First-principles data

crystal, symmetry, system, functional, total magnetic moment per atom [μ_B/atom]
(0 0 1)-oriented Mo2Fe surface, Fmmm, film thickness 19.3 Å, vdW-DF2, 0.74
(1 1 0)-oriented MnCoPd2 surface, Pmmm, film thickness 4.4 Å, DFT-PBE, 1.70